Simulation summary

We ran vdW-DF2 on Sc3Mn2PdGe3 (Amm2, no. 38) (remark: not the ground state) and found that its magnetic moment per atom is 0.40 μB per atom.
We ran HSE06 on a gold-for-titanium substitution in TiS2 (I41/amd, no. 141) (1-in-8 replacement) and found that its calculated gap between the highest occupied and lowest unoccupied levels is 0.000 eV.
When the (110) surface plane of CrRu2Zn (P4/mmm, no. 123) (4.1 Å thick) is calculated with PBEsol, the work function is 4.74 eV.
When the (111) surface plane of In3Sn (Pm-3m, no. 221) (5.4 Å thick) is calculated with LDA (remark: doubtful: it includes the strain energy of another functional's geometry), the E_surf is 0.49 J m-2.
When the (100) surface of CdHg4S2Se3 (I-4m2) (4.3 Å film) is calculated with r2SCAN, the E_surf is 0.20 J m-2.
When Nb substituting for Ti in TiPd6In (P4/mmm) (1 in 4) is calculated with MS1 (remark: doubtful: it includes the strain energy of another functional's geometry), the ΔE_sub is 0.64 eV.
We ran HSE06 on WRh2 (Fmmm, no. 69) and found that its average DOS within approximately ±0.4 eV of the Fermi level is 0.533 states/eV per atom.
We ran PBEsol on the (100) surface plane of TiCrN (P4/nmm, no. 129) (4.4 Å thick) (remark: doubtful) and found that its average DOS within approximately ±0.2 eV of the Fermi level is 0.744 states/eV per atom, its spin polarization near the Fermi level is 30.68 % and its maximum atom-resolved spin moment is 1.353 Bohr magnetons.
We ran HSE06 on the (101) surface of CoNi2Ga3 (P4/mmm) (10.7 Å film) and found that its average DOS within approximately ±0.2 eV of the Fermi level is 0.299 states/eV per atom.
We ran PBEsol on the (110) surface of Zr2FeIn (P4/mmm) (4.4 Å film) and found that its E_surf is 1.46 J m-2.
When Ti3Rh (Cmcm, no. 63) is calculated with PBEsol, the average DOS within approximately ±0.2 eV of the Fermi level is 1.010 states/eV per atom, the Hill shear modulus is 63.21 GPa, the VRH Young's modulus is 167.2 GPa, the isotropic Poisson ratio (VRH) is 0.323, the longitudinal acoustic velocity (polycrystalline average) is 5.987 km/s and the v_t (polycrystal) is 3.062 km/s.
We ran PET-OMat-S (machine-learned potential) on an indium-for-tin substitution in Sc3RuCo2Sn3 (P-62m, no. 189) (1-in-9 replacement) and found that its ΔE_sub is 0.62 eV.
We ran r2SCAN on the (100) surface plane of BaMgGaSn2 (I-4m2, no. 119) (4.7 Å thick) and found that its E_surf is 0.64 J m-2.
We ran optB86b-vdW on a neutral P vacancy (site 3 of 4) in Ga5AlP6 (Pmm2) (24-atom cell) (remark: doubtful) and found that its M_tot per cell is 0.006 Bohr magnetons and its maximum atom-resolved spin moment is 0.001 Bohr magnetons.
We ran PBEsol on the (010) surface plane of Mg2ScSn3 (Cmmm, no. 65) (14.3 Å thick) and found that its E_surf is 0.56 J m-2.
When the (001) surface of CoPd2 (I4/mmm) (5.5 Å film) is calculated with SOGGA, the magnetic moment per atom is 0.94 μB per atom.
We ran PBEsol on CaRh2GeP (I4mm) (remark: without LO-TO splitting) and found that its ω_max(Γ) is 370 1/cm.
When a (101) film of Zr3Fe2Au (about 9 Å thick (on the ordered crystal's own axes)) is calculated with r2SCAN, the work function is 3.80 eV.
We ran vdW-DF2 on a (100) thin film of MnCo4Ni4 (~11 Å thick, indexed on the ordered crystal's axes, outermost Ni replaced by Fe) and found that its magnetic moment per atom is 1.52 μB per atom.
When the (100) surface plane of MgLaPd2Zn (I-4m2, no. 119) (8.0 Å thick) is calculated with HSE06 (remark: doubtful), the average DOS within approximately ±0.2 eV of the Fermi level is 0.426 states/eV per atom.
When a neutral selenium interstitial in Y5SiSe5 (P-1, no. 2) (supercell of 33 atoms) is calculated with r2SCAN, the maximum host-atom displacement Δr_max is 1.144 Å.
When a neutral vacant scandium site (site 1 of 3) in MgSc6HfN8 (C2/m, no. 12) (48-site supercell, all Δμ = 0 relative to the elemental phases) is calculated with rMS-RPBEl (remark: doubtful: it includes the strain energy of another functional's geometry), the ΔE_f is 9.08 eV.
When InAuNiSn (C2/m) is calculated with HSEsol, the average DOS within approximately ±0.2 eV of the Fermi level is 0.376 states/eV per atom.
We ran PBEsol on CoPt2Ni4 (R3m) and found that its formation energy from the elements is 0.04 eV per atom.
When the (010) surface plane of AgCu5 (Amm2, no. 38) (5.3 Å thick) is calculated with HSE06, the calculated VBM–CBM gap is 0.00 eV.
When a germanium-for-silicon substitution in LaMo2Si2C (P4/mmm, no. 123) (1-in-8 replacement) is calculated with r2SCAN, the a is 4.238 Å, the unit cell dimension c is 5.500 Å, the ⟨d_NN⟩ (dopant site, 5-fold coordination) is 2.624 Å and the relative variation of the volume per atom is 0.454 %.
We ran optB88-vdW on a chlorine-for-sulfur substitution (site 7 of 10) in Ta3NbMoS10 (Cm, no. 8) (1-in-30 replacement) (remark: doubtful: the average over energy may be far from the value at the Fermi level itself, and can even change the other way) and found that its average DOS within approximately ±0.4 eV of the Fermi level is 0.527 states/eV per atom.
We ran LDA on Al substituting for Mg in Mg3La4 (Cmmm) (1 in 12) (remark: doubtful: it includes the strain energy of another functional's geometry) and found that its ΔE_sub is -0.50 eV.
We ran rVV10 on a neutral vacant molybdenum site (next to 4 Se and 2 Te) in TaMoSe3Te (Pmm2, no. 25) (supercell of 24 atoms) (remark: doubtful: the cells may differ in a second way, such as a distortion that only some of them made, so their differences needn't come from the stated change) and found that its average DOS within approximately ±0.4 eV of the Fermi level is 0.479 states/eV per atom.
We ran HSE12s on BaPdGe3 (I4mm) and found that its average DOS within approximately ±0.2 eV of the Fermi level is 0.332 states/eV per atom.
When the (11-20) surface plane of KIrF6 (R-3m, no. 166) (3.8 Å thick) is calculated with r2SCAN, the CBM depth below vacuum is 6.75 eV.
When Rh4Ni (Immm, no. 71) is calculated with PET-OMat-S (machine-learned potential) (remark: without LO-TO splitting), the ω_max(Γ) is 218 1/cm.